Calculated properties

Calculations on MgS (F-43m) with r²SCAN yield a magnetic moment per atom of 0.00 μ_B/atom.